Computed values

crystal & symmetry & system & functional & remark & result \\
\hline
ZrTiWSi2 & Cmmm & - & OFR2 & - & volume 16 Å³/atom \\
Mg4SiGe3P2As6 & No. 1 & - & PET-OMAD-S (machine-learned potential) & - & formation energy -0.3 eV/atom \\
NbCo2Pt & No. 123 & neutral Nb_Pt, 32-atom cell & r2SCAN & - & mean outward shift of the defect site's first shell of neighbours 0.024 Å; largest shift of a host atom 0.043 Å \\
Rh4PdAl5 & No. 123 & (110) face, 8.3 Å film & rev-vdW-DF2 & - & density of states within about 0.2 eV of the Fermi level 0.484 states/eV per atom \\
LiBa2CuP2 & P-6m2 & (11-20) surface, 6.4 Å film & LDA & - & calculated smallest direct gap 0.490 eV \\
Ru2AuAl3 & - & thin film exposing the (110) face, about 11 Å thick (on the ordered crystal's own axes), with In for the outermost Al & PBEsol & - & density of states within about 0.2 eV of the Fermi level 0.624 states/eV per atom \\
TiCoNi2Al2 & No. 65 & (010) face, 12.4 Å film & HSE06 & doubtful: it includes the strain energy of another functional's geometry & surface energy 1.4 J/m2 \\
MgScTi4Co6 & No. 139 & - & PBEsol & - & density of states within about 0.4 eV of the Fermi level 0.830 states/eV per atom; spin polarisation near the Fermi level 9.20 %; largest spin moment on one atom 0.461 μB; energy of mixing from ScTi2Co3 and MgTi2Co3 in the P4/mmm structure -11.37 meV/atom \\